Calculated properties

Within transition-state theory on HSE06-D3(BJ)//r2SCAN+rVV10, the reaction [C4H12NSi]* + Ru(acac)2(CO)2 → [C4H12NSi]Ru(acac)2(CO)* + CO (Ru(acac)2(CO)2 = bis(acetylacetonato)dicarbonylruthenium) at a full inhibitor layer of bis(dimethylamino)dimethylsilane (bound by SiMe2(NMe2)2 + H* → SiC4H12N* + C2H7N; 2.1 per nm²) on amorphous SiO2 with 4.1 OH per 100 Å² of surface (surface cell area 1.45 nm², p = 10 Pa) (remark: not checked against measurements; one patch of a glass that a learned potential made; the slab has a lower form; with estimated vibrations) is found to have an activation energy for reaction out of the adsorbed state from the Arrhenius equation at 250 °C of 2.23 eV, a log10 of the rate constant from the adsorbed state in s⁻¹ at 250 °C of -10.5, a log10 kr (reverse reaction, kr in s⁻¹) at 250 °C of 0.4 and a log10 of the reaction probability at 250 °C of -22.1. Within transition-state theory on optB88-vdW//r2SCAN+rVV10, the reaction MoF6 → MoF5* + F* at a full inhibitor layer of acetic acid (bound by AcOH + NH2* → C2H3O2* + NH3; 4.3 per nm²) on amorphous Si3N4 with 4.3 NH2 and 4.3 NH per nm² (1.16 nm² cell, gas at 10 Pa) (remark: not checked against measurements; from a constrained structure, not a true saddle; its edge-sharing tetrahedra may be unusually reactive; one patch of a glass that a learned potential made; the slab has a lower form; with estimated vibrations) is found to have an activation energy for reaction out of the adsorbed state from the Arrhenius equation at 400 °C of 0.55 eV, a log10 of the rate constant from the adsorbed state in s⁻¹ at 400 °C of 6.9, a log10 kr (reverse reaction, kr in s⁻¹) at 400 °C of 6.1 and a base-10 logarithm of the per-site forward rate in s⁻¹ at 400 °C, assuming no reverse reaction of -0.1.